Simulation summary

When CaZnMnO4 (space group I4mm) is calculated with DFT-PBEsol, the ΔHf is -1.91 eV/atom. As measured, unstrained PBr3 (Pnma) has a density of 3.47 g/cm³ (from unit cell). We ran r2SCAN+D3(BJ) on PBr3 (space group P63) (+1% biaxial strain parallel to (0001)) and found that its a is 6.714 Å, its cell length c is 6.890 Å, its density is 3.342 g/cc, its mean nearest-neighbor separation is 2.238 Å, its shortest center-to-vertex distance in the Br coordination polyhedron is 2.238 Å and its distance from bromine to the furthest atom in its first coordination sphere is 2.238 Å. When HgZnSSe (space group R3m) is calculated with PET-OMAD-S (machine-learned potential) (remark: without LO-TO splitting), the highest optical phonon frequency at Γ is 316 cm^-1. We ran DFT-PBE on MnCoPd3Ni3 (space group P4mm) (under uniaxial strain of +2% in the [001] direction) and found that its average strain perpendicular to the loading direction is -0.711 %. We ran PET-OMAD-S (machine-learned potential) on In4GaAs3N8 (space group P3m1) (remark: without LO-TO splitting) and found that its highest optical phonon frequency at Γ is 617 cm^-1. We ran DFT-PBEsol on an ultrathin sheet of ZrTiSnTe6 and found that its mean nearest-neighbor separation is 2.814 Å, its distance between the outermost atomic planes is 3.606 Å, its a is 3.854 Å, its cell length b is 20.64 Å and its average distance from the Te site to its 3 nearest neighbors is 2.862 Å. When TiTaSi4 (space group F222) (under uniaxial strain of -2.4% in the [100] direction) is calculated with DFT-r2SCAN, the average DOS within approximately ±0.2 eV of the Fermi level is 0.267 states/eV per atom. We ran DFT-HSE06 on Cu4CdZnSn2S8 (space group P-42m) (+0.5% biaxial strain parallel to (001)) and found that its computed energy gap is 1.10 eV. Experimentally, InN (P63mc) has a formation enthalpy of -4.8 kcal/mol (298 K). We ran DFT-r2SCAN on InN (space group P-6m2) and found that its ΔHf is 0.48 eV/atom. When MoSSe (space group P3m1) is calculated with optB88-vdW, the B0 is 49 GPa. When an ultrathin sheet of MoO3 (ε_biax = +1.5% in plane) is calculated with rSCAN, the ionization potential (IP) is 9.02 eV. We ran DFT-PBEsol on Ba2NiCrO6 (space group P4/mmm) (remark: doubtful) and found that its cell length c is 8.657 Å and its average distance from the Ni site to its 6 nearest neighbors is 2.113 Å.